- Au(001)–B2O3(01−11) (trigonal boria structure) interface: r2SCAN+rVV10 (remark: this method failed a lab check: a work of adhesion's change between two substrates) interfacial work of separation 0.35 J/m2, adhesion work (no more than twice the surface energy of the metal) 0.35 J/m2, contact angle θ 139 degrees
- NbRu(101)/BaMg2Sb2(10-11) interface: r2SCAN+rVV10 (remark: this method failed a lab check: work of separation) interfacial work of separation 1.53 J/m2
- Ta2GaC(0001)/4H SiC(0001)A interface: r2SCAN+rVV10 (remark: this method failed a lab check: work of separation) interfacial work of separation 5.44 J/m2
- AlInAs2(100) [zincblende (110)]/SnS(100) interface: r2SCAN+rVV10 interfacial work of separation 0.45 J/m2, shortest interatomic distance across the interface 2.26 angstrom, interfacial dipole 0.91 eV
- Mg(0001)–Ta2C(01−12) (anti-CdI2 structure) interface: r2SCAN+rVV10 interfacial work of separation 2.62 J/m2, adhesion work (no more than twice the surface energy of the metal) 1.33 J/m2, contact angle θ 0 degrees, interface distance d_int 1.90 angstrom
- Fm-3m NaCl(100) on Fm-3m BaS(100): r2SCAN+rVV10 interfacial work of separation 0.29 J/m2, shortest interatomic distance across the interface 3.02 angstrom, interfacial dipole 0.10 eV
- Pm-3m CuAu3(110) on R-3c AlF3(10-14): r2SCAN+rVV10 (remark: this method failed a lab check: work of separation) interfacial work of separation 0.46 J/m2
- VB(111)/CaMg2As2(10-11) interface: r2SCAN+rVV10 (remark: this method failed a lab check: work of separation) interfacial work of separation 1.66 J/m2